DFT results

Formula; Symmetry; Functional; Estimated energy of the Eu(II) 5d → 4f emission transition [eV]
Ca2F5HOSr; R-3m; an estimate of Eu²⁺'s light (r2SCAN+U ΔSCF and a learned potential's force constants, scaled to measurement); 2.12
Cl3RbSr; Pnma; an estimate of Eu²⁺'s light (r2SCAN+U ΔSCF and a learned potential's force constants, scaled to measurement); 2.93